Calculated properties

r²SCAN+rVV10 gives a vacuum-separated Hf0.5Zr0.5O2 (111) slab containing 5 cation layers and constructed from the monoclinic structure (space group P21/c) (Hf and Zr alternating plane by plane, 1 surface O swapped for 2 Cl apiece on each side of a cell of area 49 Å²) (remark: the same calculation in HSE06 missed its lab check; the k-mesh can miss a band edge) an IP (bulk VBM, average of both sides) of 8.32 eV.

one-shot HSE06 on r²SCAN+rVV10 orbitals and geometries gives a freestanding HfO2 membrane with (001) faces and 6 cation layers, derived from the antipolar orthorhombic Pbca polymorph (planes indexed in a 10.0 × 5.2 × 5.0 Å lattice, strained by +1.5% along both in-plane axes, bare surfaces) (remark: this method missed its lab check; the k-mesh can miss a band edge) an IP (bulk VBM, average of both sides) of 8.18 eV.

r²SCAN+rVV10 predicts that a free-standing (100) film of 12 cation layers cut from antipolar orthorhombic (Pbca) ZrO2 (indexed on a 10.1 × 5.3 × 5.1 Å cell, bare) (remark: the same calculation in HSE06 missed its lab check; the k-mesh can miss a band edge) has an IP (bulk VBM, average of both sides) of 7.71 eV.